Computed values

Calculations on an In atom (with a share of the trapped electrons; neighbours O at 2.13, 2.15, 2.18 and 2.53 Å; nearest metal In at 2.82 Å; 3.31 Å from the defect) at interstitial H (charge -1; as a hydroxyl; nearest metals In at 2.3 Å, Ga at 2.5 Å, In at 2.5 Å, Ga at 2.8 Å and Zn at 3.0 Å) in InGaZnO$_{4}$ (amorphous, quench rate = 3 K/ps) with LAK ΔSCF on r2SCAN geometries (remark: not checked against measurements; a learned potential made the glass; metals trap two of the electrons, and in HSE06 such forms are almost never as stable as charge +1; without the cell's charged background, about 0.2 eV higher per unit of positive charge) yield an In 3d core-level binding energy shift relative to the In average in the defect-free film of -0.59 eV.